Calculated properties

Within ωB97M-V//ωB97X-D3(BJ), gaseous AlMe2(AsH3) (name: (arsine)dimethylaluminium) is found to have an RMS orbital radius r<sub>rms</sub> of the additional electron in the fragmented negative ion of 2.4 angstrom. Within r²SCAN+rVV10, polar orthorhombic (Pca21) ZrO2 with Mg on 3.12% of the cation sites, compensating vacancies on 1.56% of the O sites and uncompensated vacancies on 3.12% of the O sites (stress-free, one quasi-random Zr31MgO61 cell) (remark: not checked against measurements) is found to have a calculated E<sub>gap</sub> (counting any defect levels) of 1.6 eV. Substitutional C on the Si site adjacent to substitutional Mg on the Si site in alpha-quartz silicon(IV) oxide (in its lowest form at each charge) was studied in HSE06 (remark: depends on the cell's size; not checked against measurements), where its lowest principal value of the force dipole tensor at defect charge q = 0 (positive when it dilates the crystal) equals -17.3 eV, its P<sub>2</sub> (q = 0), elastic dipole tensor eigenvalue with P<sub>1</sub> ≤ P<sub>2</sub> ≤ P<sub>3</sub> (positive for expansion) equals 4.6 eV and its maximum eigenvalue of the elastic dipole tensor P<sub>ij</sub> for q = 0 (positive = expansive) equals 9.1 eV. An ordered monolayer of the thiol C11H24OS (R-SH → RS* + ½ H2, R = 11-hydroxyundecyl) on clean aluminum (111) surface was studied in optB88-vdW on rev-vdW-DF2 geometries (remark: this kind of calculation missed its lab check), where its coverage Γ of lowest E per molecule (tested at 3.63, 4.15 and 4.84) equals 3.63 molecules/nm². Within r²SCAN on r²SCAN+rVV10 geometries, a surface Hf atom (bonded to 4 O, and to O of the adsorbate; 0.9 Å below the adsorbate-free surface's top heavy atom) beside intact adsorbed H2O2 on HfO<sub>2</sub>(001) (monoclinic, clean surface) (coverage 0.95 per nm²) (remark: the surface is metastable, as it has a lower form; at best metastable, as a reacted form is lower; a bond of the surface opens) is found to have an initial-state Bader charge of Hf (no core hole) of 2.54 e and a QTAIM charge of Hf in the presence of the core hole, including the hole's charge of 2.69 e. the aqueous cleavage of the Si-N bond of SiF2-NH in the ring SiF2NH(SiH2NH) (a cluster model of silicon nitride) by HF with H3O⁺ (3 further explicit waters, etchant at 1 mol/L, its parts already together, an alternative to the lowest path found, associative path) was studied in ωB97M-V/SMD//B3LYP-D4 (remark: this method missed its lab check; a structure keeps a stray imaginary mode; ωB97M-V's Si-N barriers are far below those from measured etch rates), where its Gibbs energy of activation at 25 °C taken as the largest increase from the reactants or any preceding minimum equals 29.5 kJ mol⁻¹. An ordered monolayer of the phosphonic acid C11H26NO3P (R-PO(OH)2 → RPO3H* + H*, R = 11-aminoundecyl, H* on a surface anion) on bare w-ZnO(10-10) (2.98 molecules per nm², 1 per cell) was studied in BEEF-vdW on rev-vdW-DF2 geometries (remark: not checked against measurements), where its average reaction energy per adsorbate (uncoated surface and gas as reference, negative = favourable) equals -3.71 eV. Within r²SCAN, Pt diffusion via vacancies in tantalum heminitride (space group No. 162) (on Ta's site, paired with a vacancy of Ta, rich limits set by the pure elements or spontaneous vacancies, ignoring other compounds) (remark: this method missed its lab check; diffusion in real samples may be far faster) is found to have a Ta-rich activation energy for diffusion via equilibrium vacancies of 5.72 eV and a N-rich activation energy for diffusion via equilibrium vacancies of 4.17 eV. one N atom on free-standing graphene with a divacancy whose 4 rim atoms each carry one H was studied in RPBE-D3(0) on r²SCAN+rVV10 geometries (remark: r2SCAN+rVV10 missed the one such barrier measured; partly strain, at r2SCAN+rVV10's lattice constant), where its E<sub>TS</sub> for permeation (relative to the free atom) equals -0.23 eV, its energy at the penetration saddle point, ½ N<sub>2</sub> reference equals 4.80 eV and its transition-state energy for passing through, relative to an adatom on the pristine sheet equals 0.42 eV. An O atom (bonded to 2 Ga and 2 Zn; 3.98 Å from the defect) at interstitial H (charge -1; as a hydroxyl; nearest metals Zn at 2.3 Å, Zn at 2.4 Å, Zn at 2.6 Å, Ga at 2.8 Å and Ga at 3.5 Å) in amorphous indium gallium zinc oxide with an atomic ratio of In:Ga:Zn = 1:2:1 was studied in r²SCAN (remark: such values missed their lab check; a learned potential made the glass; metals trap two of the electrons, and in HSE06 such forms are almost never as stable as charge +1; includes a lasting rearrangement of the glass), where its ¹⁷O QCC (C_Q) equals 4.95 MHz and its EFG asymmetry parameter η equals 0.05. Within r²SCAN, a Zn atom (bonded to 4 O; 2.43 Å from the defect) at an O vacancy holding two H (charge +2; as one H on metal and a hydroxyl; the missing O was bonded to 1 Ga and 3 Zn; nearest metals Ga at 1.7 Å, Zn at 2.1 Å, Zn at 2.1 Å, Zn at 2.3 Å and Zn at 3.4 Å) in amorphous Ga-Zn oxide (Ga:Zn = 1:5) (remark: such values missed their lab check; a learned potential made the glass) is found to have a nuclear quadrupole coupling constant C_Q of ⁶⁷Zn of 18.0 MHz and an EFG asymmetry parameter η of 0.84. the reaction Ir(cod)(Cp)* → Ir(cod)* + (Cp)* on Ir(111) precovered with 7.4 O per nm² (1.61 nm² cell, cod: 1,5-cyclooctadiene) was studied in harmonic transition-state theory on RPBE//rev-vdW-DF2 (remark: any barrier to entering the layer is left out; DFT didn't follow the whole path; may be too fast, as any rise to the separated fragments isn't counted), where its log₁₀ of the reaction probability per gas-surface collision at 300 °C, without blocking by the layer equals -27.5. Within r²SCAN+rVV10//rev-vdW-DF2, fluorine adatom on Si-terminated Mo<sub>3</sub>Si(110) bearing 5.9 preadsorbed fluorine atoms per square nanometre (1.35 nm² cell) (remark: the same calculation in rev-vdW-DF2 missed its lab check on clean surfaces) is found to have an adsorption energy (negative values indicate binding) of -4.35 eV and a shift in adsorption energy vs. the clean surface (positive if weaker) of 0.57 eV. The etch step *OH + *OH → *O + H2O(g) (H2O forming from OH and a neighbouring OH; once the site has reacted with 2 HF) on uncovered monoclinic WO<sub>3</sub> (001) (1.08 nm² cell) was studied in HSE06-D3(BJ)//r²SCAN+rVV10 (remark: not checked against measurements; other bonds change too; the initial surface may have a lower form), where its reaction energy to separated products at the most favourable site found equals 0.37 eV. Within PBEsol, zinc at the coincidence-lattice interface between the (001) faces of W and TiN (one solute atom per 0.80 nm², matched at 8:9 surface cells, rotated by 45°, TiN strained by -0.2% and -0.2%) (remark: the same calculation in r2SCAN missed its lab check; an idealized interface, with no sites tried inside the TiN) is found to have a Rice-Wang embrittlement energy per solute atom, signed negative for embrittlers and positive for cohesion enhancers, solute ending up on the W fracture surface of -0.85 eV. Substitutional Li on the Zn site adjacent to substitutional Mg on the Zn site in indium gallium zinc oxide (space group No. 10) (Ga and Zn ordered in rows, charge 0, spin 1/2, about C1 symmetry, nucleus: O with 2 Ga at 1.86 to 2.11 Å and 2 Zn at 2.03 to 2.04 Å, 2.65 Å from the atom with the most spin) was studied in HSE06, where its ¹⁷O isotropic hyperfine coupling constant equals -5.47 MHz, its ¹⁷O anisotropic HFCC A<sub>aniso</sub> (A∥ = A<sub>iso</sub> + 2A_aniso) equals -9.55 MHz, its C<sub>Q</sub>(¹⁷O) equals -2.71 MHz, its EFG asymmetry parameter η equals 0.41, its Voronoi spin population of the atom equals 0.051 electrons and its N<sub>s</sub>↑ − N<sub>s</sub>↓ in the atom's PAW sphere equals 0.001 electrons. Within RPBE//rev-vdW-DF2, the surface reaction Si<sub>3</sub>H<sub>8</sub>(ads) → SiH<sub>3</sub>SiH<sub>2</sub>SiH<sub>2</sub>(ads) + H(ads) on Ni/Si-terminated NiSi(111) initially covered with PF<sub>3</sub> at 2.6 per nm² (1.16 nm² cell) is found to have an E<sub>a</sub> of the reverse step, with the products adsorbed apart as the reference of 1.60 eV and a transition-state destabilization relative to the clean surface, both energies referenced to the gas (positive = less stable) of 0.77 eV. the reaction HCl* → Cl* + H* on Ru/Si-terminated CsCl-type RuSi(110) precovered with 6.2 P per nm² (0.97 nm² cell) was studied in harmonic transition-state theory on optB88-vdW//rev-vdW-DF2 (remark: the same calculation in rev-vdW-DF2 missed its lab check on clean surfaces' barriers), where its log10 of the forward rate constant in s⁻¹ at 200 °C equals 9.6, its log10 of the forward rate constant in s⁻¹ at 300 °C equals 9.9, its log10 of the forward rate constant in s⁻¹ at 400 °C equals 10.1 and its log10 of the reactive sticking probability at 300 °C equals -1.8. Within LAK on r²SCAN geometries, the O atom (of those within 4 Å) whose 1s level changes most at an O vacancy (charge +2) in amorphous InGaO_x (In/Ga = 1/1) (remark: such values missed their lab check; a learned potential made the glass; some sites aren't minima in HSE06; some sites include a lasting rearrangement of the glass) is found to have a mean abs(C_Q) of ¹⁷O over 3 sites coordinated by 3 In of 4.35 MHz, a site-averaged magnitude of C_Q for ¹⁷O coordinated to 3 In and 1 Ga (9 sites) of 2.57 MHz, a mean abs(C_Q) of ¹⁷O over 3 sites coordinated by 4 In of 2.05 MHz and a site-averaged magnitude of C_Q for ¹⁷O coordinated to 1 In and 2 Ga (9 sites) of 4.22 MHz. Within CCSD(T)//ωB97X-D3(BJ), the gas-phase ligand-exchange reaction MoOCl<sub>4</sub> + In(CH<sub>3</sub>)<sub>3</sub> → MoO(CH<sub>3</sub>)Cl<sub>3</sub> + In(CH<sub>3</sub>)<sub>2</sub>Cl (remark: not checked against measurements) is found to have a Δ<sub>r</sub>H(298 K) of -77.6 kJ mol⁻¹. the reactant complex of the gas-phase ligand exchange InCl3 + Si(CH3)3(N(CH3)2) → In(N(CH3)2)Cl2 + SiCl(CH3)3 (singlet) was studied in ωB97X-D3(BJ), where its r(Si–Cl) for the bond made in the reaction equals 3.90 angstrom and its Mayer bond order for the silicon–chlorine bond established in the course of the reaction equals 0.02. HCOOH on Ru(0001) precovered with C6H10 (2,3-dimethylbutadiene) at 1.3 per nm² (1.59 nm² cell, dmbd: 2,3-dimethylbutadiene) was studied in rev-vdW-DF2 (remark: this method missed its lab check on clean surfaces), where its adsorption energy (negative values indicate binding) equals -0.82 eV. the reaction NH3* → NH2* + H* on Rh(111) precovered with 1.9 (MeCp) per nm² (1.57 nm² cell) was studied in r²SCAN+rVV10//rev-vdW-DF2 (remark: not checked against measurements; the slab's lower magnetic state isn't used), where its surface reaction energy ΔE, each adsorbate in its own cell equals 0.00 eV. Within TASK, an N vacancy with added O near the interface of SiO2 on Si3N4 (0.7 Å into the amorphous Si3N4 from interface 1) (remark: one site in one model; a metastable level in HSE06; the same calculation in HSE06 missed its lab check) is found to have an ε(+1/0) − E<sub>VBM</sub>, a-Si<sub>3</sub>N<sub>4</sub> of 2.79 eV and an ε(0/-1) − E<sub>VBM</sub>, a-Si<sub>3</sub>N<sub>4</sub> of 2.94 eV.